Computed values

LuRuGe (space group Pnma) by DFT-r2SCAN => ΔE$_f$ -0.76 eV atom⁻¹
VMnBiO$_5$ (space group P$\bar{1}$, no. 2) by r2SCAN+U => volume 14.1 Å^3/atom